Task: estimate the r2SCAN meta-GGA result for Ni7As in Fm-3m.
Answer: volume-specific absorption cross-section σ_abs/V of a small sphere in H₂O (400–700 nm) 15 μm²/μm³ and volume-specific absorption cross-section σ_abs/V of a small sphere in H₂O (700–1350 nm) 3.6 μm²/μm³

Task: estimate the r2SCAN meta-GGA result for SrAg6Al4 in P-6m2.
Answer: volume-specific absorption cross-section σ_abs/V of a small sphere in H₂O (400–700 nm) 21 μm²/μm³ and volume-specific absorption cross-section σ_abs/V of a small sphere in H₂O (700–1350 nm) 2.9 μm²/μm³

Task: estimate the r2SCAN meta-GGA result for LuFe4B in P6/mmm.
Answer: volume-specific absorption cross-section σ_abs/V of a small sphere in H₂O (400–700 nm) 15 μm²/μm³ and volume-specific absorption cross-section σ_abs/V of a small sphere in H₂O (700–1350 nm) 4.4 μm²/μm³

Q: What does r2SCAN meta-GGA give for Ti3Mn in Cmcm?
A: The volume-specific absorption cross-section σ_abs/V of a small sphere in H₂O (400–700 nm) is 13 μm²/μm³ and the volume-specific absorption cross-section σ_abs/V of a small sphere in H₂O (700–1350 nm) is 5.9 μm²/μm³.